First-principles data

Compound; Space group; System; Theory; Remark; Result
Sr2MgAu4In3; No. 21; -; GGA-PBEsol; -; density of states within about 0.4 eV of the Fermi energy 0.489 states/eV per atom
Hf2Ta2S5Se3; P3m1; neutral S-on-Se antisite (site 2 of 3), 36-atom cell; r2SCAN+D3(BJ); -; density of states within about 0.4 eV of the Fermi energy 0.334 states/eV per atom
Ge6Si5C; No. 6; As dopant on a Ge site (AsGe) (site 2 of 6), 1 out of 12; GGA-PBEsol; -; density of states within about 0.4 eV of the Fermi energy 0.135 states/eV per atom
TiHfCN; No. 99; -; r²SCAN; -; density of states within about 0.4 eV of the Fermi energy 0.278 states/eV per atom
Ga3AlN2As2; No. 6; neutral As-on-N antisite (AsN) (next to 1 Al and 3 Ga), 32-atom host supercell; r²SCAN; -; density of states within about 0.4 eV of the Fermi energy 0.075 states/eV per atom
ZrZnInAl; Pmmm; Co substituting for Zn, 1 in 8; GGA-PBEsol; -; "density of states within about 0.4 eV of the Fermi energy 0.350 states/eV per atom; electron spin polarization in an energy window around E_F -13.57 %; total spin magnetic moment of the cell 1.118 μB; maximum site-projected spin moment 1.080 μB"
HfSnTe4; No. 156; Bi dopant on a Te site (BiTe) (site 3 of 4), 1 out of 16; HSE12s; -; density of states within about 0.4 eV of the Fermi energy 0.297 states/eV per atom
Sc6As2Te3Se; No. 2; -; HSE; -; density of states within about 0.4 eV of the Fermi energy 0.383 states/eV per atom
HfZr2TiTe8; No. 10; Sb dopant on a Te site (SbTe) (next to 1 Ti and 2 Zr), 1 out of 16; r²SCAN; -; density of states within about 0.4 eV of the Fermi energy 0.294 states/eV per atom
AlB2-type ZrB2; P6/mmm; Nb substituting for Zr, 1 in 8; HSE; -; density of states within about 0.4 eV of the Fermi energy 0.128 states/eV per atom
UAu2Sn; No. 166; -; GGA-PBEsol; -; "density of states within about 0.4 eV of the Fermi energy 1.698 states/eV per atom; maximum site-projected spin moment 2.108 μB"
Cr6AlP; No. 200; Cl dopant on a P site (ClP), 1 out of 4; GGA-PBEsol; -; density of states within about 0.4 eV of the Fermi energy 0.766 states/eV per atom
CoPtCu4Al; No. 6; -; GGA-PBEsol; -; "density of states within about 0.4 eV of the Fermi energy 0.607 states/eV per atom; electron spin polarization in an energy window around E_F -36.30 %; maximum site-projected spin moment 1.665 μB; mixing energy relative to Pt2Cu4Al and Co2Cu4Al in the R3m structure -4.329 meV per atom"
Mg6RhAg2; P-3m1; neutral O interstitial, 36-atom cell; r²SCAN; -; density of states within about 0.4 eV of the Fermi energy 0.334 states/eV per atom
CaMg14Zr; No. 123; neutral interstitial O atom (O_i), 32-atom host supercell; GGA-PBEsol; -; density of states within about 0.4 eV of the Fermi energy 0.559 states/eV per atom
NbMo3C4; No. 42; -; r2SCAN+SOC; -; density of states within about 0.4 eV of the Fermi energy 0.375 states/eV per atom
Zr2PtGe2; No. 127; neutral Zr vacancy (VZr), 30-atom host supercell; HISS; doubtful: the average over energy may be far from the value at the Fermi level itself, and can even change the other way; density of states within about 0.4 eV of the Fermi energy 0.313 states/eV per atom
WPd8; No. 139; -; GGA-PBEsol; -; density of states within about 0.4 eV of the Fermi energy 0.801 states/eV per atom
Hf7C3; No. 166; Nb dopant on a Hf site (NbHf) (site 2 of 4), 1 out of 28; r2SCAN+D3(BJ); -; density of states within about 0.4 eV of the Fermi energy 0.524 states/eV per atom
Li2PdSb; No. 216; neutral Sb vacancy (VSb), 32-atom host supercell; WC; -; density of states within about 0.4 eV of the Fermi energy 0.326 states/eV per atom
Ni5Sb2; P-1; -; HSE; -; density of states within about 0.4 eV of the Fermi energy 0.467 states/eV per atom
corundum-type titanium sesquioxide; -; Ir dopant on a Ti site (IrTi), 1 out of 16; GFN1-xTB (tight binding); -; density of states within about 0.4 eV of the Fermi energy 1.416 states/eV per atom
Zr4TaN4; No. 87; neutral Ta vacancy (VTa), 36-atom host supercell; optPBE-vdW; -; density of states within about 0.4 eV of the Fermi energy 0.329 states/eV per atom
Sc6PtBi2; No. 157; neutral interstitial Sc (Sc_i), 27-atom host supercell; LDA; -; density of states within about 0.4 eV of the Fermi energy 1.042 states/eV per atom